| crystal | case | theory | remark | solute trapping energy at the most stable trap site relative to an interstitial site in bulk Cu, negative if trapped [eV] |
|---|---|---|---|---|
| O in the symmetric tilt Σ3(112)/[1-10] GB of fcc Cu | one solute atom per 0.63 nm² | r²SCAN | this method missed its lab check | -0.76 |